| crystal | space group | case | theory | remark | result |
|---|---|---|---|---|---|
| alpha-TiAu | - | Mg-for-Ti substitution, 1/16 substitution | DFT-r2SCAN | - | electronic density of states near the Fermi level (within about 0.4 eV) 0.620 states/eV per atom |
| TaMo2Se6 | Cm | - | r²SCAN+D3(BJ) | - | electronic density of states near the Fermi level (within about 0.4 eV) 0.337 states/eV per atom |
| intermetallic Pd5Au2Ag | Pbam, no. 55 | - | optB88-vdW | - | electronic density of states near the Fermi level (within about 0.4 eV) 1.111 states/eV per atom |
| Hf2NiAsP | P63/mmc, no. 194 | - | TM | - | electronic density of states near the Fermi level (within about 0.4 eV) 0.260 states/eV per atom |
| La2MnRh4Ge3 | P-4m2 | neutral Mn-on-La antisite, 30-atom cell | DFT-HSE06 | not the ground state | electronic density of states near the Fermi level (within about 0.4 eV) 0.408 states/eV per atom; spin polarization around the Fermi energy -1.38 %; M_tot per cell 17.52 μ_B; largest local magnetic moment (spin contribution) 4.712 μ_B |
| HfWTi2O8 | C2 | neutral Hf interstitial, 36-atom cell | DFT-r2SCAN | - | electronic density of states near the Fermi level (within about 0.4 eV) 0.239 states/eV per atom; spin polarization around the Fermi energy 56.27 %; M_tot per cell 3.976 μ_B; largest local magnetic moment (spin contribution) 0.588 μ_B |
| Zr5BSn3 | P63/mcm | In substituting for Sn, 1 in 12 | DFT-r2SCAN | - | electronic density of states near the Fermi level (within about 0.4 eV) 0.592 states/eV per atom |
| intermetallic Mg5Pt3 | I4/mcm, no. 140 | - | rMS-RPBEl | - | electronic density of states near the Fermi level (within about 0.4 eV) 0.359 states/eV per atom |